fluorinated wurtzite ZnO(10-10), with 11.9 F per nm², ligand transfer F* + BF2Cl → Cl* + BF3, which hands Cl to a top Zn atom (originally bonded to 4 F and 1 O), 1.34 nm² cell
functional: r2SCAN+rVV10
remark: the surface is metastable, as it has a lower form
zero-point correction to the adsorption energy before reaction: 0.05 eV
zero-point correction to the reaction energy (from the separated reactants to the separated products): 0.02 eV

hydroxylated (-111) surface of monoclinic HfO2 with 2.3 terminal and 2.3 bridging OH groups per nm², N atom (bonded to 2 C and Zr; accepting an H bond from O; one of 2 alike) of intact adsorbed ZrCp(NMe2)3, surface concentration Γ = 0.76 nm⁻²
functional: HSE06 ΔSCF on r2SCAN+rVV10 geometries
remark: not checked against measurements
core-level N 1s binding-energy shift (relative to N bonded to 2 C and Zr in gaseous ZrCp(NMe2)3, a mean over 3 such atoms): 0.33 eV